lanthanum nickel silicide (La$_{2}$NiSi$_{3}$) in #191
functional: r2SCAN meta-GGA
CIELAB lightness: 75
colour parameter a*: -3
CIE b*: 4
C*: 5

intermetallic La$_{6}$Co$_{2}$Pd in #162
functional: r²SCAN+rVV10
CIELAB lightness: 77
colour parameter a*: 0.00
CIE b*: -5
C*: 5

Ca3Zn2Sn3 in Cmcm
functional: r2SCAN meta-GGA
CIELAB lightness: 80
colour parameter a*: 0.00
CIE b*: -3
C*: 3

intermetallic Nb$_{2}$Ir$_{9}$Cu in #123
functional: r2SCAN meta-GGA
CIELAB lightness: 83
colour parameter a*: 1
CIE b*: -3
C*: 4

intermetallic Sr$_{2}$PdIn$_{6}$ in #164
functional: r2SCAN meta-GGA
CIELAB lightness: 84
colour parameter a*: 3
CIE b*: 8
C*: 9

intermetallic ZrRh$_{7}$ in #225
functional: r2SCAN meta-GGA
CIELAB lightness: 88
colour parameter a*: 0.00
CIE b*: 6
C*: 6

Nb$_{2}$SeS$_{3}$ in #166
functional: r²SCAN+rVV10
CIELAB lightness: 63
colour parameter a*: 7
CIE b*: 18
C*: 20

intermetallic ZrPd$_{3}$Au$_{2}$ in #65
functional: r2SCAN meta-GGA
CIELAB lightness: 78
colour parameter a*: 0.00
CIE b*: -1
C*: 1

intermetallic Hf$_{3}$Zr$_{2}$Pt$_{3}$ in #193
functional: r2SCAN meta-GGA
CIELAB lightness: 77
colour parameter a*: 2
CIE b*: 0.00
C*: 2

YPtAu2 in I-4m2
functional: r2SCAN meta-GGA
CIELAB lightness: 78
colour parameter a*: 3
CIE b*: 1
C*: 3

intermetallic La$_{2}$Cu$_{3}$Zn$_{6}$ in #189
functional: r2SCAN meta-GGA
CIELAB lightness: 84
colour parameter a*: 0.00
CIE b*: 5
C*: 5

CoIr in P-6m2
functional: r2SCAN meta-GGA
CIELAB lightness: 87
colour parameter a*: -1
CIE b*: 0.00
C*: 1